First-principles data

* elementary step AlH3Cl* + * → AlH2Cl* + H* on Ir(111): rev-vdW-DF2 (remark: this method missed its lab check; a bond is so stretched that an adsorbate may be little more than its pieces; no saddle was found on the path) top of the proposed energy profile, referenced to the adsorbed reactant 0.14 eV
* elementary step HCOOH* → CHOH* + O* on F-covered Mo(110) with 10.7 preadsorbed F atoms per nm², in-plane cell area 1.12 nm²: r2SCAN+rVV10//rev-vdW-DF2 (remark: the same calculation in rev-vdW-DF2 missed its lab check on clean surfaces' barriers; the layer rearranges into a higher form than its reference, and a lower one may exist; the layer has a lower arrangement that the search missed; the barrier may be far too high, as the top wasn't joined to the reactant; no saddle, as the path falls straight to the products) top of the proposed energy profile, referenced to the adsorbed reactant 0.53 eV, peak energy of the proposed pathway relative to the adsorbed products at infinite separation 1.68 eV